Calculated properties

formula & symmetry & case & method & remark & result \\
\hline
hexagonal gallium nitride & - & O-for-N substitution (O$_\text{N}$) & r2SCAN & - & Bader charge of the O atom (defect charge +1) -1.34 e \\
O interstitial in a TiN(001)/amorphous Ta$_{2}$O$_{5}$/TiN(001) stack & - & 2.2 Å deep in the electrode from interface 1, areal density 8.6×10¹³ cm⁻² & PBEsol & one site in one model; the defect moves or rebonds away from this site & Bader charge of the O atom -1.36 e \\
O on N's site in a stack of amorphous HfO2 and amorphous SiO2 between TiN(001) electrodes with 1.7 more O per nm² & - & 4.2 Å inside the electrode from interface 1 (with the amorphous HfO2), at a site bonded to 6 Ti, 8.6×10¹³ per cm² & LAK & one site in one model & Bader charge of the O atom -1.48 e \\
ZnTe (zinc telluride) & F$\bar{4}$3m & interstitial O (O$_\text{i}$) & r²SCAN+rVV10 & - & Bader charge of the O atom (defect charge 0) -1.16 e; Bader charge of the O atom (defect charge -2) -1.30 e \\
zinc blende boron phosphide & F$\bar{4}$3m & O-for-P substitution (O$_\text{P}$) & r2SCAN & - & Bader charge of the O atom (defect charge +1) -1.48 e; Bader charge of the O atom (defect charge 0) -1.50 e \\
Ta$_{3}$N$_{5}$ (tantalum(V) nitride) & Cmcm & O-for-N substitution (O$_\text{N}$), 8f site, 3-fold Ta coordination, ⟨d⟩ = 2.01 Å & r2SCAN & - & Bader charge of the O atom (defect charge +1) -1.29 e \\
α-arsenic triselenide & - & interstitial O (O$_\text{i}$) & r²SCAN+rVV10 & - & Bader charge of the O atom (defect charge 0) -1.07 e; Bader charge of the O atom (defect charge -2) -1.18 e \\
interstitial O in a TaN(001)/m-HfO$_{2}$(001)/TaN(001) stack & - & 3.4 Å deep in the electrode from interface 1, areal density 7.5×10¹³ cm⁻² & PBEsol & one site in one model & Bader charge of the O atom -1.24 e \\